First-principles data

compound, space group, case, functional, remark, result
B19 VPt, -, -, MS-B86bl, -, calculated band gap 0.00 eV
Ag2Cu2TiS4, "I-42m, No. 121", -, PBEsol, -, calculated smallest direct gap 1.739 eV
H4SnNI3, "R3, No. 146", -, MACE-MPA-0 (machine-learned potential), -, lowest optical phonon at the zone centre (negative if imaginary) 34.39 cm⁻¹
TiW4, "R-3m, No. 166", -, r²SCAN, without LO-TO splitting, highest zone-center phonon 293 cm-1
Ti4TaV3Mn2, Amm2, +2% uniaxial strain along [100], BEEF-vdW, -, volume 14.8 Å³/atom
Y2SiGeO7, "P21/m, No. 11", -, r2SCAN+D3(BJ)-ATM, -, formation energy -3.19 eV/atom
Ti2Os3P2, "R3m, No. 160", -, PBEsol, without LO-TO splitting, highest zone-center phonon 332 cm-1
AuAgPb4, P4/mmm, -, HSE06, -, density of states within about 0.2 eV of the Fermi level 0.535 states/eV per atom
Ga2Al2As3Sb, "Cmm2, No. 35", +3% axial strain in the [010] direction, PBEsol, -, lowest optical phonon at the zone centre (negative if imaginary) 65.47 cm⁻¹
Pd2AuInSn, "P3m1, No. 156", -, MACE-MPA-0 (machine-learned potential), -, shear modulus (Hill average) 23.41 GPa; Young's modulus (Hill average) 64.42 GPa; elastic constant C11 118.2 GPa; elastic constant C12 77.37 GPa; elastic constant C13 57.37 GPa; elastic constant C33 158.9 GPa
MgHfIrGa, "F-43m, No. 216", -, SevenNet-0 (machine-learned potential), -, formation energy -0.54 eV/atom
WSO2, "Cmmm, No. 65", -, r²SCAN, -, calculated band gap 0.00 eV